* Al/Co-terminated CoAl(110) with adsorbed cyclo-CH2CH2CH2CH2CH2: optB88-vdW//rev-vdW-DF2 (remark: the same calculation in rev-vdW-DF2 missed its lab check) E_ads (negative if bound) -0.58 eV, E_form using CH4 gas and H2 gas as references 2.89 eV